(2×2)-O_hcp/Ru(0001) at θ_O = 0.25, C atom (bonded to 3 H and C; one of 3 alike) of intact adsorbed (3-aminopropyl)triethoxysilane, surface coverage 0.57 nm⁻²
functional: r2SCAN on r2SCAN+rVV10 geometries
remark: the hole is probably overscreened in this small cell; a charge-transfer final state, so the main line may lie higher
Bader charge on C in the core-hole state, including the charge of the hole: -1.15 e
adsorbate Bader electron gain in the core-hole state (overstates charge transfer): 0.48

F diffusion along the Σ11 (332)[1-10] symmetric tilt grain boundary in bcc Mo
functional: r2SCAN meta-GGA
remark: this method missed its lab check
segregation energy from the energetically most favorable site in bulk molybdenum (negative if exothermic): -2.44 eV

Zn3 adsorbed on clean wurtzite ZnO(10-10), minimum-energy piled-up or vertical arrangement
functional: r2SCAN+rVV10
minimum Zn–Zn distance within the cluster: 2.51 Å
d_min to surface O: 2.00 Å
q_B(cluster): 0.64 e
Hirshfeld-partitioned net spin moment on the supported cluster: 0.0 μ_B
E_adh, frozen free-cluster reference (positive = bound): 2.65 eV

an adatom of Ti on free-standing monolayer WS2 (2H) under 2% biaxial compression
functional: rev-vdW-DF2
remark: the same atoms are lower as another defect; such values missed their lab check
donor level (0/+1) above E_v: 0.92 eV
donor level (0/+1) below E_c: 0.95 eV
vacuum-aligned ε(+1/0): -4.92 eV
acceptor level (-1/0) above E_v: 1.94 eV
acceptor level (-1/0) below E_c: -0.06 eV
vacuum-aligned ε(0/-1): -3.91 eV

amorphous GaZnO_x (Ga/Zn = 5/1), Ga atom (neighbours O at 1.87, 1.92, 1.96 and 1.97 Å; H at 1.69 Å; nearest metal Zn at 2.77 Å; 1.69 Å from the defect) at an O vacancy holding two H (charge 0; as two H on metals; the missing O was bonded to 3 Ga; nearest metals Ga at 1.8 Å, Ga at 2.1 Å, Ga at 2.2 Å, Ga at 3.1 Å and Zn at 3.4 Å)
functional: HSE06 ΔSCF on r2SCAN geometries
remark: not checked against measurements; a learned potential made the glass
Ga 2p binding energy relative to the average for gallium in the defect-free film: -0.05 eV

alpha-quartz silica in P3_221, C–Zr defect pair (C_Si–Zr_Si), charge -1, spin 1/2, about C1 symmetry, nucleus: O with 1 C at 1.37 Å and 1 Si at 1.62 Å, 1.37 Å from the atom with the most spin
functional: r2SCAN on HSE06 geometries
remark: a lower, rearranged state exists; in a test radical the isotropic part was over 25% off the all-electron value
¹⁷O hyperfine coupling (A_xx + A_yy + A_zz)/3: -12.3 MHz
anisotropic ¹⁷O hyperfine coupling constant b (A∥ = a + 2b): -15.3 MHz

rock-salt magnesium oxide, Ga–vacancy defect pair (Ga_Mg–V_O), charge 0, spin 1/2, about C4v symmetry, nucleus: Ga with 5 O at 2.23 to 2.34 Å, part of the defect and with the most spin
functional: DD-PBE0 on HSE06 geometries
remark: the isotropic part lacks core polarization
⁶⁹Ga isotropic hyperfine coupling: 5705 MHz
axial hyperfine coupling constant b of ⁶⁹Ga (with A∥ = a + 2b): -8.33 MHz

amorphous-phase Ga2O3, Ga atom (bonded to 4 O; 2.55 Å from the defect) at an O vacancy (charge +2; the missing O was bonded to 3 Ga; nearest metals Ga at 2.0 Å, Ga at 2.2 Å, Ga at 2.6 Å, Ga at 3.1 Å and Ga at 3.4 Å)
functional: r2SCAN meta-GGA
remark: not checked against measurements; a learned potential made the glass; without the cell's charged background, about 0.2 eV higher per unit of positive charge; with the core hole its sign may differ
initial-state Ga 1s binding energy relative to the average for gallium in the defect-free film: 0.57 eV
defect-induced initial-state shift in the Ga 1s binding energy of the same atom: 0.68 eV

amorphous InGaO_x (In/Ga = 1/5), O atom (bonded to 2 In and 1 Ga at 1.85 to 2.21 Å), pristine structure from quench run 5
functional: LAK on r2SCAN geometries
remark: such values missed their lab check; a learned potential made the glass
C_Q(¹⁷O): 5.38 MHz

alpha-gallium nitride, B in an interstitial position (B_i), charge +1, defect conc. 1E20 cm-3, w/o free-carrier scattering
functional: HSE06 (partly with r2SCAN force constants) + T-matrix and Boltzmann transport
remark: the same calculation in r2SCAN missed its lab check on dopants that give free carriers; the defect's scattering is probably a little low
avg. phonon-defect relaxation rate 1/τ_def (f = 1 THz): 0.089 ns⁻¹
avg. phonon-defect relaxation rate 1/τ_def (f = 1.5 THz): 0.51 ns⁻¹
avg. phonon-defect relaxation rate 1/τ_def (f = 2 THz): 2.0 ns⁻¹
avg. phonon-defect relaxation rate 1/τ_def (f = 3 THz): 23 ns⁻¹
avg. phonon-defect relaxation rate 1/τ_def (f = 4 THz): 130 ns⁻¹
avg. phonon-defect relaxation rate 1/τ_def (f = 6 THz): 54 ns⁻¹

amorphous InGaZnO4 of low density (5.24 g/cm³), Zn atom (neighbours O at 1.91, 1.98 and 2.05 Å; H at 1.62 Å; nearest metal Zn at 2.76 Å; 1.62 Å from the defect) at an O vacancy with one H 2.6 Å away (charge -1; as H on metal; the missing O was bonded to 2 In and 2 Zn; the metals nearest to the vacant site are In at 1.6 Å, In at 2.0 Å, Zn at 2.2 Å, Zn at 2.3 Å and Ga at 3.4 Å)
functional: LAK ΔSCF on r2SCAN geometries
remark: not checked against measurements; a learned potential made the glass; metals trap two of the electrons, and in HSE06 such forms are almost never as stable as charge +1; without the cell's charged background, about 0.2 eV higher per unit of positive charge
Zn 2p binding energy relative to the average for zinc in the defect-free film: -0.24 eV

amorphous InZnO_x (In/Zn = 2/1), O atom (bonded to 4 In; 3.05 Å from the defect) at an O vacancy holding two H (charge 0; as two H on metals; the missing O was bonded to 3 In and 1 Zn; nearest metals In at 2.0 Å, In at 2.1 Å, In at 2.4 Å, Zn at 2.7 Å and In at 3.3 Å)
functional: HSE06 on r2SCAN geometries
remark: such values missed their lab check; a learned potential made the glass
C_Q(¹⁷O): 2.78 MHz

step Al(N,N'-dimethylacetamidinate)(C2H5)2* → Al(C2H5)2* + N,N'-dimethylacetamidinate* on Al-terminated Ni2Al3(10-11), Me-amd: N,N'-dimethylacetamidinate
functional: RPBE//rev-vdW-DF2
remark: this method puts whole depositions too far uphill
reaction energy with each species adsorbed separately: -0.68 eV

gaseous MoClBr2, name: dibromochloromolybdenum
functional: G0W0@ωB97X-D3(BJ)//ωB97X-D3(BJ)
remark: not checked against measurements
BE of occupied level 13 (levels counted from the highest, degeneracies grouped): 13.8 eV
BE of occupied level 14 (levels counted from the highest, degeneracies grouped): 24.2 eV
BE of occupied level 15 (levels counted from the highest, degeneracies grouped): 25.0 eV

O_i near the Al2O3/GaAs(001) interface with Ga termination, 8.1 Å into the GaAs from interface 2, the lower cation-terminated (001) face of GaAs against Al2O3, bonded to 1 As + 1 Ga at charge 0, bonded to 4 Ga at charge -2
functional: HSE06 hybrid DFT
remark: one site in one model; shallow levels aren't counted
stable charge state at the VBM of GaAs: 0.00 e
stable charge state for the Fermi level at the GaAs conduction band minimum: -2 e

Ge–Si bond oxidation in GeF3-SiH3 (SiGe cluster model) by aqueous H2O2, reactants plus 3 explicit H2O, etchant conc. 1 M, multistep oxidative route
functional: ωB97M-V/SMD//B3LYP-D4
remark: this method missed its lab check; the change with temperature is unreliable; ωB97M-V's barriers for Ge and SiGe are far above those from measured etch rates
free energy of activation ΔG_act (80 °C, max. rise from reactants or any prior minimum, even off-path): 71.7 kJ mol⁻¹
base-10 logarithm of the per-bond Eyring rate in s⁻¹ at 80 °C and an etchant concentration of 1 mol L⁻¹: 2.3

bare GaP(110), etch step (*Cl)(*PCl)GaCl2 → the surface without it + GaCl3(g) (GaCl3 leaving; once the site has reacted with 3 Cl2), 1.25 nm² cell
functional: r2SCAN+rVV10
remark: not checked against measurements; no saddle was found
E_a: 1.26 eV
overall barrier including desorption (largest rise from any state to a later one): 1.26 eV

amorphous indium gallium zinc oxide with an atomic ratio of In:Ga:Zn = 3:2:1, O atom (neighbours Ga at 1.84 Å (which has 4 O), Ga at 2.08 Å (6 O), In at 2.13 Å (4 O), In at 2.39 Å (6 O)), pristine structure from quench run 5
functional: r2SCAN ΔSCF
remark: not checked against measurements; a learned potential made the glass
O 1s binding energy relative to the average for oxygen in the defect-free film: 0.58 eV

α-alumina, Si–Zr defect pair (Si_Al–Zr_Al), charge +1, spin 1/2, about C1 symmetry, nucleus: Zr with 6 O at 1.99 to 2.19 Å, part of the defect and with the most spin
functional: PBEsol on HSE06 geometries
remark: hardly checked against measurements for such a metal; this charge is never the stable one; the orbital term is left out, and may be large; the isotropic part lacks core polarization
⁹¹Zr anisotropic hyperfine coupling constant b (A∥ = a + 2b): 26.6 MHz

otherwise H-saturated Si(110) surface, band of the Si-H stretch of SiH bonded to three Si (2 modes per cell) beside the reacting site before the step BH3(g) → BH2* + H* (at two bonded surface atoms (bare Si and bare Si)), 1.3 nm² supercell
functional: DFT (PBEsol)
mean bond length ⟨r⟩ of the stretching bonds: 1.510 Å

(0001) surface of β-Si3N4 covered with NH2 (6.0 nm⁻²) and NH (6.0 nm⁻²), reaction N-H* + SiH3Me → N-SiH2Me* + H2 (first ligand exchange), 1.50 nm² surface cell
functional: r2SCAN+rVV10
remark: charges from the smooth valence density
QTAIM charge on the reacting N atom at the transition state: -1.89 e
QTAIM charge on the reacting Si atom at the transition state: 2.73 e

iridium monosilicide in Pnma, Cr diffusion by exchange with a vacancy, Ir sublattice, paired with V_Ir, lattice parameters b < a < c, rich limits at the elemental references or the onset of spontaneous vacancy formation, other compounds not considered
functional: RPBE on r2SCAN geometries
remark: the same calculation in r2SCAN missed its lab check; diffusion in real samples may be far faster
diffusion activation energy at the equilibrium vacancy concentration under Ir-rich conditions: 4.35 eV
diffusion activation energy at the equilibrium vacancy concentration under Si-rich conditions: 3.02 eV

amorphous HfSiO4, reaction Si-O + HBr → Si-Br + H-O of one molecule with one Si-O bond, at one 1.61 Å bond picked for a low transition state, with the attacked Si bonded to 4 O, and the leaving O to 1 Si and 1 Hf at an angle of 109° to the bond, in the product
functional: r2SCAN+rVV10
remark: a learned potential made the glass; other bonds change too; the attacked bond doesn't fully break
distance of the departing oxygen atom from the attacked silicon atom: 1.79 Å
distance of the molecule's bromine atom from the attacked silicon atom: 2.33 Å
interatomic distance between the reacting molecule's Br and the migrating H: 3.20 Å
d(O_leaving–H_transferred): 0.98 Å

Ni2Si in Pnma, Li migration by the vacancy mechanism, on Ni's site, paired with a vacancy of Ni, axes b < a < c
functional: RPBE on r2SCAN geometries
remark: the same calculation in r2SCAN missed its lab check
activation energy for diffusion with a frozen-in vacancy concentration: 1.11 eV

Si3N4 on the polar faces of GaN, Si atom (bonded to 4 N at 1.71 to 1.78 Å; 3.4 Å from the defect's centre; 3.2 Å into the amorphous Si3N4 from the interface at the N face (000-1) of GaN) at an N vacancy (charge +3; 4.0 Å into the amorphous Si3N4 from the interface at the N face (000-1) of GaN) in a stack
functional: HSE06 ΔSCF
remark: atoms' shifts narrowly missed their lab check; one small model of the interface; the frozen core made Si's shifts 12% too large in test molecules
Si 2p chemical shift relative to the same atom in the absence of the defect: 1.75 eV

amorphous indium gallium zinc oxide with an atomic ratio of In:Ga:Zn = 1:4:1, H atom (of a hydroxyl; nearest O at 0.983 and 1.70 Å; its O has Ga at 1.89 Å (which has 3 O), In at 2.22 Å (6 O)) at an O vacancy holding two H (charge +2; as one H on metal and a hydroxyl; the missing O was bonded to 3 Ga; nearest metals Ga at 1.5 Å, Zn at 2.9 Å, Ga at 3.0 Å, Ga at 3.0 Å and Ga at 3.0 Å)
functional: LAK on r2SCAN geometries
remark: such values missed their lab check, which had only other elements; a learned potential made the glass; includes a lasting rearrangement of the glass
²H C_Q: 0.232 MHz
EFG asymmetry parameter η: 0.09

the aqueous cleavage of the Si-Si bond of SiH3-SiH3 (a cluster model of silicon) by HF2⁻, 2 further explicit waters, etchant at 1 mol/L, associative path
functional: DLPNO-CCSD(T)/CBS//B3LYP-D4 plus ωB97M-V/SMD solvation
remark: this method missed its lab check
free energy of the pre-reaction complex with respect to the isolated reactants at 25 °C: 31.2 kJ mol⁻¹
Gibbs free energy of the first transition state (Si-F bond formation) relative to the separated reactants at 25 °C: 75.5 kJ mol⁻¹
ΔG(INT1, adduct) at 25 °C relative to separated reactants: 69.6 kJ mol⁻¹
Gibbs free energy change at 25 °C from the separated reactants to the second intermediate, with the bond broken and a new group bonded to the central atom: 98.2 kJ mol⁻¹
Gibbs energy ΔG at 25 °C of the third TS referenced to the separated reactants (Si–F bond formation accompanied by 3 hydrogen transfers): 107.2 kJ mol⁻¹
G(product complex) − G(separated reactants) at 25 °C: -78.9 kJ mol⁻¹

gas-phase protolysis RhCp(CO)2 + CH3C(O)OH → Rh(CH3C(O)O)(CO)2 + CpH
functional: ωB97M-V//ωB97X-D3(BJ)
κ_Eckart (highest TS, 100 °C): 5
κ_Eckart (highest TS, 200 °C): 2.6
κ_Eckart (highest TS, 300 °C): 1.9
κ_Eckart (highest TS, 400 °C): 1.6

BF adsorbate on Rh(100)
functional: rev-vdW-DF2
minimum adsorbate–surface B–Rh distance: 2.21 Å
internal B-F bond length of the adsorbate: 1.34 Å

amorphous GaZnO_x (Ga/Zn = 2/1), O atom (bonded to 2 Ga and 1 Zn; 2.93 Å from the defect) at interstitial H (charge -1; as H on metal; nearest metals Zn at 1.7 Å, Zn at 1.7 Å, Ga at 2.5 Å, Ga at 3.1 Å and Ga at 3.3 Å)
functional: r2SCAN meta-GGA
remark: not checked against measurements; a learned potential made the glass; usually not the lowest form at this charge; includes a lasting rearrangement of the glass; without the cell's charged background, about 0.2 eV higher per unit of positive charge; with the core hole its sign may differ
initial-state O 1s binding energy relative to the average for oxygen in the defect-free film: -0.18 eV
defect-induced initial-state shift in the O 1s binding energy of the same atom: -0.44 eV

ordered In0.5Al0.5P in P-4m2, Rh substituting for Al (Rh_Al)
functional: r2SCAN meta-GGA
remark: this charge state isn't settled
Q_Bader(Rh), q = 0: 0.03 e
Q_Bader(Rh), q = -1: 0.01 e
Q_Bader(Rh), q = -2: -0.05 e

a free-standing (101) film of 6 cation layers cut from tetragonal (P42/nmc) HfO2, indexed on a 3.6 × 3.6 × 5.2 Å cell, with 2 H2O taken up on each face, doped with 1 La for Hf and 1 interstitial H per 45 Å² cell, dopants in the outermost cation layer at the face with the lower vacuum level before doping
functional: LDA on r2SCAN+rVV10 geometries
remark: not checked against measurements; includes the doped film's leaving its phase; sensitive to the arrangement of H
doping-induced change in the work function difference between faces (initially higher vacuum-level face minus initially lower): 2.27 eV